Computed values

TaNbMn (space group Ima2) | LDA (remark: doubtful: it includes the strain energy of another functional's geometry) | E_mix (ref. Nb₂Mn and Ta₂Mn, both I4/mcm): -33.13 meV atom⁻¹
TaNb₃Mn₂ (space group Fmm2) | PBEsol | E_mix (ref. Nb₂Mn and Ta₂Mn, both I4/mcm): 0.087 meV atom⁻¹ | Poisson's ratio (Voigt–Reuss–Hill average): 0.416 | polycrystalline longitudinal elastic wave velocity vl: 4.912 km s⁻¹ | transverse sound velocity vt of the polycrystalline aggregate: 1.861 km s⁻¹ | Debye temperature from elastic wave velocities: 252.0 K